Calculated properties

Q: What does LAK on r2SCAN geometries give for a Ga atom (bonded to 5 O; 3.29 Å from the defect) at an O vacancy holding two H (charge 0; as two H on metals; the missing O was bonded to 1 In, 1 Ga and 2 Zn; nearest metals Zn at 1.7 Å, Ga at 1.9 Å, Zn at 2.3 Å, In at 2.4 Å and Zn at 3.5 Å) in amorphous indium gallium zinc oxide with an atomic ratio of In:Ga:Zn = 1:3:2 (remark: such values missed their lab check; a learned potential made the glass)?
A: The C_Q (e²qQ/h) of ⁷¹Ga is 9.0 MHz.

Q: What does r2SCAN with semicore states give for an O atom (bonded to 1 In and 3 Zn at 1.93 to 2.24 Å) in amorphous indium gallium zinc oxide with an atomic ratio of In:Ga:Zn = 5:1:6 (defect-free, quenched sample 3) (remark: such values missed their lab check; a learned potential made the glass)?
A: The ¹⁷O QCC (C_Q) is -2.02 MHz.